DFT results

Hg3WN4 (I-42m, tetragonal) by DFT-r2SCAN (remark: doubtful: a label or description may not fit the structure that was computed) → longest N–neighbour distance in the first coordination sphere 1.881 Å
C2CuN2Se2 (C2/m, monoclinic), at 0.5 GPa by r2SCAN+D3(BJ) → longest N–neighbour distance in the first coordination sphere 1.161 Å, volume strain εV -2.234 %
C18H8N4O2 (C2/m, monoclinic), -2% uniaxial strain along [100] by r2SCAN+D3(BJ) → longest N–neighbour distance in the first coordination sphere 1.358 Å, average transverse strain 0.855 %
C6H6N4O2 (P-1, triclinic) by HSE06+D3 → longest N–neighbour distance in the first coordination sphere 1.333 Å
Ti4N3SO (Cm, monoclinic), +0.8% biaxial strain in the (001) plane by DFT-r2SCAN → longest N–neighbour distance in the first coordination sphere 2.223 Å, strain along the (001) plane normal -0.466 %
Mg2TaN3 (C2/c, monoclinic), +0.75% uniaxial strain along [010] by DFT-HSE06 → longest N–neighbour distance in the first coordination sphere 2.227 Å, average transverse strain -0.256 %
N (Cmcm, orthorhombic), at 4.5 GPa by HSE06+D3 → longest N–neighbour distance in the first coordination sphere 1.101 Å, volume strain εV -31.38 %
C10H16N4O4 (P2_1/c, monoclinic), at 1 GPa by r2SCAN+D3(BJ) → longest N–neighbour distance in the first coordination sphere 1.154 Å, volume strain εV -4.560 %
ordered Sc0.75In0.25N (C2/c, monoclinic), -1.5% biaxial strain in the (001) plane by DFT-r2SCAN → longest N–neighbour distance in the first coordination sphere 2.310 Å, strain along the (001) plane normal 0.690 %
C2As2F12N2Te4 (P21/c), at 1 GPa by HSE06+D3 → longest N–neighbour distance in the first coordination sphere 1.153 Å, volume strain εV -6.326 %
C4H4TlI3N2 (P-1, triclinic), -0.75% uniaxial strain along [010] by r2SCAN+D3(BJ) → longest N–neighbour distance in the first coordination sphere 1.333 Å
C11H7N (P21), at 3 GPa by HSE06+D3 → longest N–neighbour distance in the first coordination sphere 1.156 Å, volume strain εV -15.89 %
C2N2 (Pbca, orthorhombic), at 0.5 GPa by HSE06+D3 → longest N–neighbour distance in the first coordination sphere 1.153 Å, volume strain εV -6.163 %
C5H5ClIN (P2_1/m, monoclinic), -2.25% uniaxial strain along [001] by HSE06+D3 → longest N–neighbour distance in the first coordination sphere 1.047 Å
AgCNSe (Pnnm, orthorhombic), +1.2% biaxial strain in the (010) plane by DFT-r2SCAN → longest N–neighbour distance in the first coordination sphere 1.169 Å, strain along the (010) plane normal -0.755 %
C4H5NO4S (P-1, triclinic), +4.5% biaxial strain in the (001) plane by HSE06+D3 → longest N–neighbour distance in the first coordination sphere 1.043 Å
HfMoWN3 (Imm2, orthorhombic), at 7.5 GPa by DFT-r2SCAN → longest N–neighbour distance in the first coordination sphere 2.113 Å, volume strain εV -2.561 %
C28H15N5 (P-1, triclinic), at 1.5 GPa by rVV10 → longest N–neighbour distance in the first coordination sphere 1.169 Å, volume strain εV -8.300 %
C16H8N2 (P-1, triclinic), at 1 GPa by HSE06+D3 → longest N–neighbour distance in the first coordination sphere 1.156 Å, volume strain εV -7.346 %
Hf2TiCrN4 (Pmm2, orthorhombic), +0.8% biaxial strain in the (100) plane by DFT-PBEsol → longest N–neighbour distance in the first coordination sphere 2.253 Å, strain along the (100) plane normal -0.473 %
Sc3HfN4 (Cmmm, orthorhombic) by DFT-r2SCAN → longest N–neighbour distance in the first coordination sphere 2.282 Å
orthorhombic BeSiN2 (Pna2_1, orthorhombic), -1.6% uniaxial strain along [010] by DFT-PBEsol → longest N–neighbour distance in the first coordination sphere 1.775 Å, average transverse strain 0.278 %
C12Cl8N4S2 (C2/m, monoclinic), at 1 GPa by HSE06+D3 → longest N–neighbour distance in the first coordination sphere 1.449 Å, volume strain εV -8.373 %
Y6N5F (C2/m, monoclinic), +2% biaxial strain in the (001) plane by DFT-r2SCAN → longest N–neighbour distance in the first coordination sphere 2.514 Å, strain along the (001) plane normal -1.078 %